TaSn₂S₃Se₃ in Cm, two-dimensional crystal, 1-layer by optB86b-vdW (remark: doubtful) => work function 5.5 eV
Ge₂STe (010) surface in Cm, thickness t = 13.9 Å by PBEsol => surface energy σ 0.4 J/m^2